DFT results

Task: estimate the MACE-MPA-0 (machine-learned potential) result for a neutral phosphorus monovacancy in ordered Al$_{0.25}$In$_{0.75}$P (space group P$\bar{4}$3m, #215) (32 atoms per supercell, pure elements as reference).
Answer: formation energy 2.25 eV

Q: What does r2SCAN+rVV10 give for a 2D sheet of ordered Hf$_{0.5}$Zr$_{0.5}$S$_{2}$ (space group C2/m, #12) (1-layer slab)?
A: The ionization energy is 6.69 eV.

Task: estimate the DFT (PBE) result for ordered InP$_{0.5}$As$_{0.5}$ (11$\bar{2}$0) (space group R3m, #160) (8.6 Å thin film).
Answer: electron affinity 4.07 eV

Q: What does vdW-DF2 give for a sheet of InGa2AlS6 (space group Cm) (2 layers) (remark: doubtful)?
A: The ionization energy is 6.36 eV.

Q: What does DFT (PBEsol) give for a neutral aluminum-on-gallium antisite defect in a sheet of ordered Ga$_{0.5}$Al$_{0.5}$Te (-0.8% in-plane biaxial strain, 36-atom supercell, referenced to the pure elements)?
A: The formation energy is 0.02 eV.

Q: What does DFT (PBEsol) give for a (110) film of TiFe (about 8 Å thick, with Co for the outermost Fe)?
A: The density of states within about 0.2 eV of the Fermi level is 0.534 states/eV per atom.

Q: What does CHGNet 0.3.0 (machine-learned potential) give for AlGaMgO$_{4}$ (space group R3m, #160)?
A: The volume is 10.6 Å³/atom.

Q: What does DFT (PBE) give for Fe$_{2}$InSb (space group P2$_{1}$, #4)?
A: The density of states within about 0.2 eV of the Fermi level is 1.022 states/eV per atom, the spin polarisation near the Fermi level is -53.91 % and the largest spin moment on one atom is 1.843 μB.